## a-InGaZnO4 obtained at a quenching rate of 270 K ps⁻¹, O atom (neighbours Ga at 1.86 Å (which has 5 O), Zn at 1.94 Å (4 O), In at 2.13 Å (5 O); 2.62 Å from the defect) at an O vacancy (charge 0; the missing O was bonded to 2 Ga and 1 Zn; nearest metals Zn at 1.6 Å, Ga at 1.8 Å, Ga at 1.8 Å, Zn at 3.2 Å and In at 3.4 Å)
r2SCAN with half a core hole results
remark: such values missed their lab check; a learned potential made the glass
O K-edge onset energy relative to that of the same atom in the defect-free cell: -0.43 eV
defect-induced shift of the same atom's O K-edge absorption centroid: -0.28 eV